First-principles data

HSE06@PBE run on LuAlO₃ (LuAP) (No. 155) finished: calculated smallest direct gap = 6.697 eV
HSE06@PBE run on ordered Sn₀.₂₅Ge₀.₂₅Si₀.₅O₂ (No. 10), +3% axial strain along [010] at fixed cross-section finished: calculated smallest direct gap = 3.547 eV
revPBE run on Ag₂PbO₂ (silver plumbite) (No. 15) finished: calculated smallest direct gap = 1.718 eV
r2SCANh run on rock-salt scandium nitride (No. 225), +1.2% (001) biaxial strain finished: calculated smallest direct gap = 1.976 eV [expt.: unstrained ScN (rock-salt, Fm-3m): smallest direct gap 2.1 eV]
DFT (PBE) run on SnGeSb4Te8, sheet, +2% uniaxial strain along a shortest lattice vector finished: calculated smallest direct gap = 0.802 eV
DFT (PBEsol) run on SnCO4 (I-4) finished: calculated smallest direct gap = 3.163 eV
DFT (PBEsol) run on SnCdHgSe₃ (No. 156) finished: calculated smallest direct gap = 0.646 eV
PBE0 run on ordered Ge₀.₂₅Si₀.₇₅O₂ (No. 5) finished: calculated smallest direct gap = 7.335 eV
PBE0@PBE run on Sr₂CP₂Cl₂ (No. 12), -2% (001) biaxial strain finished: calculated smallest direct gap = 3.046 eV
RPBE run on ordered LiTa₀.₅Nb₀.₅O₃ (No. 146), (101̄0) biaxial strain, ε∥ = +2.25%, ε⊥ = 0 finished: calculated smallest direct gap = 3.990 eV
HSE03 run on Ta₃VO₁₀ (No. 6) finished: calculated smallest direct gap = 2.929 eV
DFT (PBE) run on ordered Si₀.₅Ge₀.₅ (No. 51), uniaxial [001] strain of +1.2% finished: calculated smallest direct gap = 0.634 eV